First-principles data

crystal  symmetry  case  functional  remark  result
rock-salt USb  -  neutral vacant uranium site (VU), 32 atoms/cell  r2SCAN meta-GGA  doubtful  total spin magnetic moment of the cell 39.17 μ_B
chalcopyrite CuGaTe2  I-42d  Zr substituting for Ga, 1 in 8  DFT (PBEsol)  -  total spin magnetic moment of the cell 0.927 μ_B; largest on-site spin moment 0.443 μ_B
wurtzite-stannite SnZnCu2S4  -  chlorine-for-sulfur substitution (ClS) (site 3 of 3), on 1 of 16 sublattice sites  r²SCAN+rVV10  -  total spin magnetic moment of the cell 1 μ_B; largest on-site spin moment 0.165 μ_B
AgGeTaO5  C2/c  neutral Ag vacancy, 32-atom cell  optPBE-vdW  -  total spin magnetic moment of the cell 1 μ_B; largest on-site spin moment 0.196 μ_B
ordered Ge0.25Si0.75  Pmm2  neutral vacant silicon site (VSi) (next to 1 Ge and 3 Si), 32 atoms/cell  optB86b-vdW  doubtful  total spin magnetic moment of the cell 0.477 μ_B; largest on-site spin moment 0.128 μ_B
ScRbGeCl6  P312  neutral vacant chlorine site (VCl), 27 atoms/cell  DFT (PBEsol)  -  total spin magnetic moment of the cell 1 μ_B; largest on-site spin moment 0.151 μ_B
MoSeTe  Imm2  bismuth-for-selenium substitution (BiSe) (site 2 of 2), on 1 of 8 sublattice sites  DFT-LDA  doubtful: the moment doesn't fit the electron count, so bands are partly filled on this k-mesh  total spin magnetic moment of the cell 0.756 μ_B; largest on-site spin moment 0.149 μ_B
AlVO4  F-43m  Cd substituting for Al, 1 in 8  DFT (PBEsol)  -  total spin magnetic moment of the cell 1 μ_B; largest on-site spin moment 0.071 μ_B